DFT results

compound & space group & case & functional & electrons' conductivity mass on HSE06's bands [mₑ] \\
\hline
ordered Mg0.75Zn0.25O & Pm-3m & carriers: electrons & a thermal average over PBEsol's bands (fitted to HSE06's) & 0.311 \\